Computed values

According to DFT (r2SCAN), a-Co89P11 (remark: a learned potential made the glass; some cells are partly ordered) has a mass density of 8.48 g/cm3.
According to r2SCAN+rVV10, melt-quenched amorphous Si23Se77 (remark: a learned potential made the glass) has a high-frequency dielectric constant ε∞ of 5.10 and a zero-frequency dielectric constant of 6.48.
According to r2SCAN+rVV10, melt-quenched amorphous (ZnO)0.403(Ga2O3)0.195(In2O3)0.148(ZrO2)0.255 (remark: a learned potential made the glass; this method failed its lab check; its conductivities tend to be low) has a thermal conductivity (Allen-Feldman, 100 K) of 0.466 W m-1 K-1, a thermal conductivity (Allen-Feldman, 150 K) of 0.617 W m-1 K-1, a thermal conductivity (Allen-Feldman, 200 K) of 0.719 W m-1 K-1, a thermal conductivity (Allen-Feldman, 250 K) of 0.789 W m-1 K-1, a thermal conductivity (Allen-Feldman, 400 K) of 0.898 W m-1 K-1 and a thermal conductivity (Allen-Feldman, 500 K) of 0.930 W m-1 K-1.
According to DFT (r2SCAN), melt-quenched amorphous (B2O3)0.351(MgO)0.27(CaO)0.189(ZrO2)0.189 (remark: a learned potential made the glass) has a zero-frequency dielectric constant of 9.835.